According to HSE06, a Ge vacancy near the interface of SiO2 on Si0.75Ge0.25(001) strained to Si (6.3 Å into the Si0.75Ge0.25 from interface 1, at a site bonded to 1 Ge + 3 Si) (remark: one site in one model; this method missed its lab check) has an ε_vert(0→-1) − E_VBM(Si0.75Ge0.25) of 0.64 eV, a reorganisation energy released in charge state -1 after vertical charge transition from 0 of 0.28 eV, an ε_vert(-1→0) − E_VBM(Si0.75Ge0.25) of 0.12 eV, a reorganisation energy released in charge state 0 after vertical charge transition from -1 of 0.25 eV and a mass-weighted distortion ΔQ (0/-1) of 6.8 amu^½ Å.

At the HSE06 level, a vacant Si site near the interface between a pseudomorphic Si0.75Ge0.25 layer and its Si(001) substrate (d = 3.4 Å from interface 1 into Si0.75Ge0.25, NN: 4 Si) (remark: one site in one model; a metastable level; a nearby site is lower; a lower state of another sort isn't counted; this method missed its lab check; includes rebonding) shows an ε_vert(-1→-2) − E_VBM(Si0.75Ge0.25) of 0.98 eV, a reorganisation energy released in charge state -2 after vertical charge transition from -1 of 0.82 eV, an ε_vert(-2→-1) − E_VBM(Si0.75Ge0.25) of 0.49 eV and a mass-weighted distortion ΔQ (-1/-2) of 10.0 amu^½ Å.